First-principles data

clean (111) surface of copper, reaction Hf(NMe2)4 → C8H23HfN4* + H* (by C-H scission; Hf(NMe2)4 = tetrakis(dimethylamido)hafnium) at a full inhibitor layer of butylphosphonic acid (bound by BuPO3H2 → PC4H10O3* + ½ H2; 5.4 per nm²), less one molecule per cell,, 1.48 nm² cell, gas at 10 Pa
functional: transition-state theory on rev-vdW-DF2//r2SCAN+rVV10
remark: not checked against measurements; a surface atom is drawn up, over an unknown barrier; from a constrained structure, not a true saddle; the final products' energy is unknown; the inhibitors move aside, over an unknown barrier; the reference layer relaxed to a lower form; with estimated vibrations
common logarithm of the net per-site reaction rate in s⁻¹ at 150 °C, competition from other reactions ignored: -38.7
common logarithm of the net per-site reaction rate in s⁻¹ at 250 °C, competition from other reactions ignored: -32.3
common logarithm of the net per-site reaction rate in s⁻¹ at 350 °C, competition from other reactions ignored: -28.0

CdCl(H₂O)₅⁺ (aq), octahedral, singlet
functional: B3LYP-D4/C-PCM with no outer waters
bond distance between Cd and Cl: 2.485 angstrom
minimum Cd–O(H2O) bond distance: 2.375 angstrom
longest Cd–water bond distance: 2.391 angstrom

a free-standing (101) film of 8 cation layers cut from polar orthorhombic (Pca21) Hf0.5Zr0.5O2, polar axis c, Hf and Zr in alternate planes, at -3% biaxial strain, bare, faces named by its polarization as cut
functional: r2SCAN+rVV10
remark: not checked against measurements; the film left that phase as it relaxed, and what it became depends on the search
ECN of cation layer 1 from the P+ surface: 4.8
ECN of cation layer 2 from the P+ surface: 6.3
ECN of cation layer 3 from the P+ surface: 6.3
ECN of cation layer 4 from the P+ surface: 6.3
ECN of cation layer 5 from the P+ surface: 6.2
ECN of cation layer 6 from the P+ surface: 6.2

α-Si₃N₄ [P31c], Cr interstitial (Crᵢ)
functional: r²SCAN
Bader charge of the Cr atom in charge state +3: 1.63 e
Bader charge of the Cr atom in charge state +2: 1.35 e
Bader charge of the Cr atom in charge state +1: 0.92 e
Bader charge of the Cr atom in charge state -1: 0.68 e
Bader charge of the Cr atom in charge state -3: 0.36 e

amorphous SiO2 with 4.1 OH per nm², carrying the product of O-H* + Mo(C6H6)2 → O-Mo(C6H6)(C6H6·H)*, reaction Mo(C6H6)(C6H6·H)* + H2 → MoH(C6H6)* + C6H6·H2, 1.45 nm² cell
functional: optB88-vdW//r2SCAN+rVV10
remark: not checked against measurements; a lower path may exist; one patch of a glass that a learned potential made; the precursor's own reaction is doubtful; the saddle covers only part of the step; the slab has a lower form
Ea from the adsorbed state: 1.01 eV
ΔETS (vs. separated reactants): 0.90 eV

Co on S's site in free-standing monolayer 2H-WS2
functional: rev-vdW-DF2
q at EF = E_VBM + Eg/2: 0.00 e

Al,Gd-codoped polar orthorhombic (Pca2_1) HfO₂ with Al on 3.12% and Gd on 3.12% of the cation sites and compensating vacancies on 1.56% of the O sites, stress-free, one quasi-random Hf30AlGdO63 cell
functional: LDA
remark: not checked against measurements
tr(ε∞)/3: 5.05

anatase TiO₂ [I4₁/amd], Ni dopant on a Ti site (Ni_Ti)
functional: r2SCAN with HSE06 band edges
remark: such peaks were too low in GaN; this method missed its lab check on levels
Eem (radiative h⁺ capture, initial charge -2): 1.07 eV

aqueous [CrF5(H2O)]²⁻, octahedral, quartet
functional: B3LYP-D4/C-PCM with no outer waters
O–H bond length for the most positively charged H: 0.972 angstrom
ZPVE: 88.5 kJ/mol
number of atoms coordinated to Cr: 6

gaseous GeCl2(OAc), name: (acetato)dichlorogermanium
functional: ωB97M-V//ωB97X-D3(BJ)
remark: not checked against measurements
ionization energy (adiabatic): 7.16 eV

diamond cubic Si [Fd-3m], Ge on Si's site next to interstitial Fe, charge +1, spin 3/2, about Cs symmetry, nucleus: Fe with 9 Si at 2.41 to 2.79 Å and 1 Ge at 2.83 Å, part of the defect and with the most spin
functional: HSE06
remark: transition-metal guests' couplings missed their lab check; the orbital term is left out, and may be large
⁵⁷Fe isotropic HFC constant: -14.5 MHz
iron-57 axial hyperfine constant (A∥ − A_iso)/2: 2.25 MHz

Mo Σ5 (001) twist GB (bcc) with H, most stable site, one solute atom per 0.99 nm²
functional: r²SCAN
minimum H-Mo distance from the solute: 2.06 angstrom
atoms-in-molecules (AIM) charge of the H solute atom: -0.46 e
volume of the Voronoi polyhedron around the H solute: 9.8 Å^3

Si(001)–SiO₂ interface model 2, Si atom (bonded to 1 H at 1.48 Å and 4 O at 1.69 to 1.81 Å; bonded to the added H; 2.6 Å into the amorphous SiO2 from the interface) at interstitial H (charge -1; 3.8 Å into the amorphous SiO2 from the interface) in a stack
functional: PBEsol ΔSCF on HSE06 geometries
remark: atoms' shifts narrowly missed their lab check; one small model of the interface; the frozen core made Si's shifts 12% too large in test molecules
Si 2p core-level shift relative to the same atom in the defect-free structure: -1.98 eV
Si 2p chemical shift due to initial-state effects, relative to the same atom in the defect-free system: -1.80 eV
screening part of the defect-induced Si 2p core-level shift (same atom, with vs. without the defect): -0.18 eV

isolated Nb⁰–Pt⁰ atom pair, lowest electronic state found, head-on collision, by centre-of-mass energy
functional: scalar-relativistic ωB97M-V
remark: not checked against measurements; lacks spin-orbit coupling, which matters here
r_min at 1 eV: 1.765 angstrom
r_min at 3 eV: 1.708 angstrom
r_min at 10 eV: 1.584 angstrom
r_min at 30 eV: 1.410 angstrom
r_min at 100 eV: 1.178 angstrom

nitrided SiO2 on 4H-SiC(11-20), Si atom (bonded to 3 O at 1.61 to 1.65 Å and 1 C at 1.91 Å; 0.7 Å into the amorphous SiO2 from the interface) in a stack
functional: r2SCAN ΔSCF on HSE06 geometries
remark: atoms' shifts narrowly missed their lab check; one small model of the interface; the frozen core made Si's shifts 12% too large in test molecules; includes this model's interface dipole
Si 2p binding energy shift relative to the average inside the 4H-SiC: 1.99 eV

gas-phase dissociative electron attachment e⁻ + SiMe3(CH2Ph) → SiMe3 + CH2Ph⁻
functional: B2GP-PLYP-D3(BJ)//ωB97X-D3(BJ)
remark: not checked against measurements
minimum energy thermochemically required for the reaction at 0 K: 2.58 eV

amorphous indium gallium zinc oxide with an atomic ratio of In:Ga:Zn = 3:1:2, In atom (bonded to 5 O; to 6 O without the defect; 2.52 Å from the defect) at an O vacancy (charge 0; the missing O was bonded to 2 In and 2 Zn; nearest metals Zn at 1.7 Å, In at 2.0 Å, Zn at 2.3 Å, In at 2.5 Å and In at 3.2 Å)
functional: r²SCAN
remark: such values missed their lab check, which had only other elements; a learned potential made the glass; it may ionize in a larger cell; the sign means little, as η is near 1
¹¹⁵In quadrupolar coupling constant C_Q: 193 MHz
quadrupolar asymmetry parameter ηQ: 0.94

a-GaZnO (Ga:Zn = 1:2), O atom (bonded to 1 Ga and 3 Zn; 2.91 Å from the defect) at an O vacancy (charge 0; the missing O was bonded to 2 Ga and 1 Zn; nearest metals Ga at 1.6 Å, Ga at 1.6 Å, Zn at 2.9 Å, Zn at 3.4 Å and Zn at 3.4 Å)
functional: r²SCAN
remark: not checked against measurements; a learned potential made the glass; includes a lasting rearrangement of the glass; with the core hole its sign may differ
initial-state O 1s binding energy relative to the average for oxygen in the defect-free film: 0.22 eV
initial-state ΔBE(O 1s) vs. the same atom without the defect: -0.11 eV

CHF₃ adsorbed on a freestanding MoS₂ monolayer with one S vacancy per 16 top-layer S sites, coverage 0.72 per nm², intact
functional: ωB97M-V//r2SCAN+rVV10
remark: not checked against measurements
adsorption energy E_ads (negative = exothermic): -0.25 eV

MgO, H–vacancy complex (Hᵢ–V_Mg), charge +1, spin 1, about Cs symmetry, nucleus: O with 5 Mg at 2.12 to 2.24 Å, with the most spin
functional: HSE06
remark: HSE06, which gave the structure, may spread the hole too far
l = 1 component of the spin population in the atom's PAW sphere: 0.613 electrons

an isolated pair of neutral P and Rb atoms, lowest electronic state found, relative to the separate atoms
functional: scalar-relativistic ωB97M-V
remark: not checked against measurements
interatomic potential at 0.5 Å: 1130.4 eV
interatomic potential at 0.6 Å: 636.2 eV
interatomic potential at 0.7 Å: 388.6 eV
interatomic potential at 0.8 Å: 254.9 eV
interatomic potential at 0.9 Å: 173.8 eV
interatomic potential at 1 Å: 117.8 eV

Al(N(CH₃)₃)* → Al* + N(CH₃)₃* on Al/Rh-terminated RhAl(110)
functional: harmonic transition-state theory on optB88-vdW//rev-vdW-DF2
remark: the same calculation in rev-vdW-DF2 missed its lab check on barriers
log10(kf/s⁻¹) at 200 °C: 3.3
log10(kf/s⁻¹) at 300 °C: 5.1
log10(kf/s⁻¹) at 400 °C: 6.3
log10 of the backward rate constant in site⁻¹ s⁻¹ at 300 °C and unit coverages: 8.6

Si-Si bond cleavage in Si(SiH₃)₂(OH)-SiH₃ (a cluster model of silicon) by OH⁻ in aqueous solution, 1 further explicit water, etchant at 1 mol/L, associative path
functional: LC-ωPBE-D3(BJ)/SMD//B3LYP-D4
remark: this method missed its lab check; the change with temperature is unreliable; with so few waters the separated reactants lie too high, so the etchant seems too reactive
log10(k_Eyring/s⁻¹) per bond at 80 °C with 1 mol/L etchant: 3.8

amorphous Ga₂O₃ (a-Ga₂O₃), Ga atom (with a share of the trapped electrons; neighbours O at 1.87, 1.88 and 1.95 Å; nearest metal Ga at 2.44 Å; 1.71 Å from the defect) at an O vacancy holding one H (charge -1; as H on metal; the missing O was bonded to 3 Ga; nearest metals Ga at 1.5 Å, Ga at 1.7 Å, Ga at 2.2 Å, Ga at 2.9 Å and Ga at 3.4 Å)
functional: r²SCAN
remark: a learned potential made the glass; metals trap two of the electrons, and in HSE06 such forms are almost never as stable as charge +1; includes a lasting rearrangement of the glass
increase in s-electron count within the atomic sphere relative to the same atom without the defect: 0.10